First-principles data

## Ir1 Mn2 [Cmcm, No. 63], (001) facet
r2SCAN results
E_vac − E_F: 4.3 eV

## Hf1 O4 Sn1 [P2/c, No. 13]
HSE06 results
net magnetic moment μ: 0.0 Bohr magnetons per atom

## CuAu-type InGaP2
r2SCAN results
shear modulus of elasticity: 43 GPa
elastic modulus: 110 GPa

## As4 Sc5 Te1 [Immm, No. 71], (001) facet
r2SCAN+rVV10 results
E_surf: 0.9 J/m^2

## Al1 Hf1 Zn1 [Cmmm, No. 65], (001) facet
r2SCAN results
E_surf: 1.8 J/m^2

## Al1 Ni4 [P4/mmm, No. 123]
r2SCAN+rVV10 results
highest magnetic moment on any atom: 0.93 Bohr magnetons
saturation magnetisation μ_0M_s: 0.37 T
abs(P(E_F)): 67 %
energy gain of the FM state over the most stable alternative spin configuration: 24 meV per magnetic atom

## MgSO4 [Cmcm]
r2SCAN+rVV10 results
remark: with most of the surface rearranged
elongation of the equilibrium morphology: 1.01
particle flatness (Wulff model): 1.606
largest {hkl} Wulff area fraction: 82 %
weighted surface energy of the Wulff shape: 0.68 J/m^2
E_f of a 5 nm nanoparticle: -2.109 eV/atom
sphericity of the Wulff shape: 0.84

## Mg3 Te4 Zn1 [P-43m, No. 215], Sn at the Te position (SnTe)
the study of a defect (r2SCAN+rVV10, against HSE06's band edges) results
defect formation energy E_f (E_F at midgap, most favorable chemical potentials): 2.43 eV

## Ca3AlAs3 [Pnma]
r2SCAN results
shear modulus of elasticity: 33 GPa
elastic modulus: 81 GPa

## Cu1 Ga1 S1 Se1 [I212121, No. 24], (110) facet
band alignment (HSE06, as a correction to r2SCAN+rVV10) results
minimum band offset relative to CdTe (HSE06): 0.07 eV
hole barrier height Φ_h from CdTe (HSE06, most stable facet): 0.07 eV
HSE06 CBO vs. CdTe at the lowest-energy facet: 0.14 eV

## Ge2 Re1 [C2/m, No. 12], (10-1) facet
RPBE results
E_surf: 1.1 J/m^2

## Au1 La1 S2 [Pnnm, No. 58]
r2SCAN results
shear modulus of elasticity: 18 GPa
elastic modulus: 49 GPa

## Heusler Ni2ZrGa [Fm-3m, No. 225], (331) facet, nonmagnetic calculation
r2SCAN+rVV10 results
E_surf: 2.2 J/m^2

## Be1 Cu2 Se4 Sn1 [I-4, No. 82], (100) facet
r2SCAN results
E_surf: 0.7 J/m^2

## K3SbSe4 [R3c]
G0W0 with spin-orbit coupling results
theoretical band-gap energy: 3.2 eV

## La3Rh4Ge4 [Immm], (114) surface
r2SCAN results
E_vac − E_F: 3.8 eV

## Cl3 Rb1 Sr1 [R-3, No. 148], (0001) facet
r2SCAN results
electron affinity (semilocal DFT): 0.74 eV
ionization energy (IE) calculated with a semilocal XC functional: 6.67 eV

## Hf3Nb2Ga3 [P63/mcm], interstitial O
r2SCAN results
binding energy of a single interstitial O atom: 5.71 eV
lattice volume expansion due to a single oxygen interstitial: -2.7 Å3
O-induced change in net cell magnetic moment (one atom added): 0.00 Bohr magnetons

## orthorhombic inverse perovskite Sr3SiO, (100) facet
RPBE results
ΔE_C (RPBE): 2.97 eV

## Ca2 In2 O5 [Ima2, No. 46]
HSE06 results
electron complexity factor (HSE06): 1
minimum eigenvalue of the electron effective mass tensor at the HSE06 level: 0.35 m₀
largest principal electron effective mass (HSE06): 0.39 m₀
assured N_v*K* for electrons (HSE06): 1
assured conduction-band density of states effective mass at the HSE06 level: 0.36 m₀
minimum vertical separation between the two lowest conduction bands near the CBM (HSE06, up to 5 eV): 3.12 eV

## ScGeTe3 [P-31m]
HSE06 results
theoretical band-gap energy: 1.0 eV

## K1 La1 O2 [R-3m, No. 166]
HSE06 results
theoretical smallest valence-to-conduction band separation at the same k-point: 5.24 eV
ρ: 4.69 g/cm3
energy relative to the most stable decomposition products: -101 meV/atom
experimental value: density = 4.72 g/cm³ (α-NaFeO2 type, X-ray density)

## Cu2 Ge1 S1 Te2 [Cmc21, No. 36]
HSE06+D3 results
theoretical smallest valence-to-conduction band separation at the same k-point: 0.83 eV
theoretical E_g (with SOC): 0.62 eV
ρ: 5.92 g/cm3
energy relative to the most stable decomposition products: 54 meV/atom

## stannite Cu2BeSnS4
r2SCAN+rVV10 results
shear modulus of elasticity: 37 GPa
elastic modulus: 97 GPa